Computed values

| compound | case | theory | density of states within about 0.2 eV of the Fermi energy [states/eV per atom] |
|---|---|---|---|
| NiAs-type CuSn(10-10) | film 14.3 angstroms in thickness | PBEsol | 0.436 |